crystal, symmetry, method, mean distance from the Zn site to its 3 nearest neighbours [Å]
Sc3Au2Zn4, "C2/m, no. 12", DFT-r2SCAN, 2.531